dual cation-doped m-HfO2 (P21/c) with Gd on 12.5% and Si on 6.25% of cation sites and charge-compensating vacancies on 3.12% of O sites, stress-free, one quasi-random Hf26Gd4Si2O62 cell
functional: DFT-r2SCAN
one third of the trace of the static dielectric tensor at fixed strain: 17.1
lowest principal static κ at fixed strain: 14.7
intermediate principal value of the clamped static dielectric tensor: 17.3
highest principal static k value at fixed strain: 19.2

β-Si3N4(0001) surface with 6.0 NH2/nm² and 6.0 NH/nm², reaction N-H* + SiH3(NiPr2) → N-SiH3* + HNiPr2 (first ligand exchange), 1.50 nm² cell
functional: HSE06-D3(BJ)//r²SCAN+rVV10
remark: r2SCAN+rVV10 missed its lab check on barriers
surface reaction barrier from the adsorbed reactant, E_act: 1.35 eV
transition state energy with respect to the isolated reactants: 0.75 eV
reverse activation energy from the adsorbed products: 1.57 eV
E_a,overall incl. desorption (largest energy increase from any state to a later one): 1.35 eV

orthorhombic PtMgSr (space group Pnma, no. 62), r2SCAN structure, axes b < a < c
functional: r²SCAN + spin-orbit coupling
ρλ along the a axis at constant λ: 28.5 ×10⁻¹⁶ Ω m²
b-axis ρ₀λ figure of merit in the constant-mean-free-path approximation: 22.9 ×10⁻¹⁶ Ω m²
resistivity–mean free path product for transport along c, constant-λ approximation: 27.1 ×10⁻¹⁶ Ω m²
resistivity times electron mean free path (same λ for all states, from the directional mean of the conductivity): 25.9 ×10⁻¹⁶ Ω m²

a free-standing (101) film of 8 cation layers cut from polar orthorhombic (Pca21) HfO2, polar axis c, at -1.5% biaxial strain, with 1 × (OH⁻ added on the positive face and H⁺ added on the negative face) per 35 Å² cell
functional: r²SCAN+rVV10
remark: not checked against measurements
effective coordination number (ECoN) of cation layer 1 from the positive polar face: 5.3
effective coordination number (ECoN) of cation layer 2 from the positive polar face: 6.8
effective coordination number (ECoN) of cation layer 3 from the positive polar face: 6.8
effective coordination number (ECoN) of cation layer 4 from the positive polar face: 6.7
effective coordination number (ECoN) of cation layer 5 from the positive polar face: 6.8
effective coordination number (ECoN) of cation layer 6 from the positive polar face: 6.8

interstitial H near the interface of nitrided SiO2 on 4H-SiC(11-20), 1.5 Å into the 4H-SiC from interface 2, bonded to 1 N at charge +1, bonded to 2 Si at charge -1
functional: DFT-HSE06
remark: one site in one model; its depth differs with its charge; this method missed its lab check; includes rebonding
ΔQ = (Σ m_i ΔR_i²)^½ between charge states +1 and -1: 3.2 amu^½ Å

monoclinic ZnGaInO4 (space group P2/m, no. 10), point defect Au_Ga, with its cations ordered, net spin 0 μB at charge 0 and 1 μB at charge -1
functional: HSE06 + one-dimensional multiphonon theory
remark: other routes probably dominate; such values missed their lab check badly, and real capture can be far faster
hole capture cross section by direct multiphonon emission at room temperature for the defect in charge state -1: 3.7e-21 cm²
hole capture cross section by direct multiphonon emission at 150 K for the defect in charge state -1: 2.6e-22 cm²
hole capture cross section by direct multiphonon emission at 450 K for the defect in charge state -1: 4.1e-20 cm²
hole capture coefficient C_p at room temperature by direct multiphonon capture, initial charge state -1: 3e-14 cm³/s
thermal activation energy of σ_p near 300 K, hole capture by the defect in charge state -1: 0.14 eV

cation-deficient wurtzite GaN with 2.08% of cation sites vacant to compensate Zr on 6.25% of cation sites, stress-free, one quasi-random Ga44Zr3N48 cell, single domain
functional: r²SCAN+rVV10
remark: not checked against measurements
elastic modulus C11: 328 GPa
elastic modulus C12: 134 GPa
elastic modulus C13: 100 GPa
elastic modulus C33: 348 GPa
elastic modulus C44: 86 GPa

Si/Ti-terminated Ti5Si3(0001) with adsorbed SiCl4
functional: detailed balance with unit sticking on optB88-vdW//rev-vdW-DF2
remark: the same calculation in rev-vdW-DF2 missed its lab check on binding energies; the program warned about an electronic state; some starts fell apart, so it may be short-lived
log10 of the desorption rate constant in s⁻¹ at 200 °C: -8.2
log10 of the desorption rate constant in s⁻¹ at 300 °C: -4.1
log10 of the desorption rate constant in s⁻¹ at 400 °C: -1.2

β-Ga2O3 (space group C2/m), Cl on O's site, threefold (two octahedral Ga neighbors) O site, charge +1, no free-carrier scattering, 1e20 defects/cm³
functional: r²SCAN + T-matrix and Boltzmann transport
remark: this method missed its lab check on dopants that give free carriers; the longest shear waves are probably too slow
mean rate of pure mass-difference scattering of phonons by defects at 1 THz: 0.0060 ns⁻¹

gaseous Ta(tBu)Cl4, name: (tert-butyl)tetrachlorotantalum
functional: ωB97M-V//ωB97X-D3(BJ)
E(cation//cation) − E(cation//neutral): -1.83 eV
ΔE for anion relaxation from the neutral equilibrium structure: -0.32 eV

short-circuited thin-film capacitor of (001)-oriented P4mm PbTiO3 contacted by the SrO planes of two SrRuO3(001) electrodes, 17 cation planes thick, ending in TiO2, cubic perovskite SrRuO3 strained to fit the film, abrupt single-domain model, with Al in place of all the outermost cations at its top interface, polarized toward the top interface, reached by spontaneous reversal from the opposite polarity, planes counted from the interface that the polarization points away from
functional: r²SCAN+rVV10
remark: not checked against measurements
N(E_F) in cation plane 7: 2.6e-06 per eV per cation
N(E_F) in cation plane 8: 5.3e-06 per eV per cation
N(E_F) in cation plane 9: 5.1e-07 per eV per cation
N(E_F) in cation plane 10: 1.1e-06 per eV per cation
N(E_F) in cation plane 11: 1e-06 per eV per cation
N(E_F) in cation plane 12: 2.5e-06 per eV per cation

porous organosilica glass (SiCOH) with Me/Si = 2/3 (simulation cell: Si27C18O45H54), reaction Si-O + HCl → Si-Cl + H-O of one molecule with one Si-O bond, at one 1.62 Å bond picked as typical, with the attacked Si bonded to 3 O and 1 C, and the leaving O to 2 Si at an angle of 141° to the bond
functional: r²SCAN+rVV10
remark: this method missed its lab check on reaction energies; the glass is a bond-switching model
product-state energy with the free molecule plus empty glass as the zero of energy (negative = more stable): 0.31 eV

a free-standing (101) film of 8 cation layers cut from polar orthorhombic (Pca21) ZrO2, polar axis c, with 3 × (O replaced by 2 F) on each face per 37 Å² cell
functional: r²SCAN+rVV10
remark: not checked against measurements; it may have no barrier to the lower form; only metastable
mean bond length of F bound to 3 cations (inside the film): 2.25 Å
mean Bader charge of F bound to 3 cations (inside the film): -0.80 e

trigonal Sc2C (space group P-3m1, no. 164)
functional: optB88-vdW//rev-vdW-DF2
remark: not checked against measurements
formation energy from the elements: -0.51 eV atom⁻¹

the gas-phase reaction MoOCl4 + B(OH)(OSiH3)2 → Mo(OB(OSiH3)2)(OH)Cl4, second reactant: a molecular model of boron's hydroxyl; surface modeled: silica
functional: transition-state theory with Eckart tunneling on PBE0-D3(BJ)//ωB97X-D3(BJ) (ωB97X-V for some structures)
remark: not checked against measurements
log10 k at 100 °C (high-pressure limit, k in cm³ molecule⁻¹ s⁻¹): -30.7
log10 k at 200 °C (high-pressure limit, k in cm³ molecule⁻¹ s⁻¹): -27.7
log10 k at 300 °C (high-pressure limit, k in cm³ molecule⁻¹ s⁻¹): -25.6
log10 k at 400 °C (high-pressure limit, k in cm³ molecule⁻¹ s⁻¹): -24.2

Al–Y co-doped polar o-phase ZrO2 (Pca2_1) with Al on 6.25% and Y on 6.25% of cation sites, compensated by vacancies on 3.12% of O sites, stress-free, one quasi-random Zr28Al2Y2O62 cell, single domain, axis 1 the long one and 3 along the polarization as counted from fluorite
functional: DFT-HSE06
remark: not checked against measurements; a more distorted form of the stress-free polar phase is lower
piezoelectric coefficient e33: -1.72 C/m2
piezoelectric coefficient e31: -1.96 C/m2
piezoelectric coefficient e32: -1.61 C/m2
piezoelectric coefficient e15: -0.28 C/m2
piezoelectric coefficient e24: 0.71 C/m2

a-SiO2 slab with 4.1 surface OH per nm², reaction O-H* + HfCp(NMe2)3 → O-Hf(C5H5)(NMe2)2* + HNMe2 (HfCp(NMe2)3 = (cyclopentadienyl)tris(dimethylamido)hafnium) at a full inhibitor layer of (dimethylamino)trimethylsilane (bound by SiMe3(NMe2) + H* → SiC3H9* + C2H7N; 2.8 per nm²), 1.45 nm² cell, gas at 10 Pa
functional: transition-state theory on ωB97M-V//r²SCAN+rVV10
remark: not checked against measurements; a spectator ligand has slipped on or left its metal; from a constrained structure, not a true saddle; one patch of a glass that a learned potential made; the slab has a lower form; with estimated vibrations
log10 of net reaction events per site per second at 150 °C, disregarding competing reactions: -20.4
log10 of net reaction events per site per second at 250 °C, disregarding competing reactions: -17.4
log10 of net reaction events per site per second at 350 °C, disregarding competing reactions: -15.4

the gas-phase dissociative electron attachment e⁻ + Mg(NH2)(NEt2) → Mg(NEt2)⁻ + NH2
functional: PBE0-D3(BJ)//ωB97X-D3(BJ)
remark: not checked against measurements
thermodynamic threshold energy at 0 K: 2.42 eV

O vacancy near the interface of Al2O3 on cation-terminated In0.5Ga0.5As(001), 0.8 Å into the amorphous Al2O3 from interface 2, the lower cation-terminated (001) face of In0.5Ga0.5As against Al2O3, at a site bonded to 1 Al + 1 Ga + 1 In
functional: DFT-HSE06
remark: one site in one model; this method missed its lab check
Fermi contact coupling of 115In at the atom carrying the most spin, charge state -1: -51.7 MHz

cubic In2O3, point defect Pd_In, on the 8a site with 6 O neighbours at a mean 2.18 Å, in the growth that favours it most, with chemical potentials relative to the elements of -0.08 eV for Pd and -2.98 eV for In
functional: r²SCAN with HSE06 band edges + a polaron self-interaction correction
remark: not checked against measurements
ΔE_f(q = 0) with the Fermi energy at the VBM: 0.55 eV

tetragonal TiPbO3, point defect Ru_i
functional: r²SCAN with HSE06 band edges
remark: a lower state may be missing; less sure for a partly filled d or f shell; an unsure finite-size correction; a charge may not be stable; the host's gap is unsure
E(4+/3+) - E_VBM: 0.71 eV
E_CBM - E(4+/3+): 2.35 eV

B2 NiAl (space group Pm-3m), Cu on Ni's site
functional: DFT-PBEsol
remark: not checked against measurements
one third of the trace of the isotropic elastic dipole tensor, Tr(P)/3 (positive if the defect expands the lattice): 2.1 eV

GeH(NH2) + H⁺ + 2e⁻ channel in the electron ionization of gas-phase GeH2(NH2)
functional: CCSD(T)//ωB97X-D3(BJ)
remark: not checked against measurements
thermodynamic threshold energy at 0 K: 15.28 eV

bare Ru(0001), Cl atom (bonded to 3 Ru of the surface) of reacted SiHCl3 (split into Cl2Si (on Ru), H (on Ru) and Cl (on Ru)), coverage 0.99 per nm²
functional: PBEsol ΔSCF on r²SCAN+rVV10 geometries
remark: not checked against measurements; other products may be lower
Cl 2p3/2 binding energy shift relative to Cl bonded to Si in gas-phase SiHCl3 (work function of the adsorbate-free surface added): -2.50 eV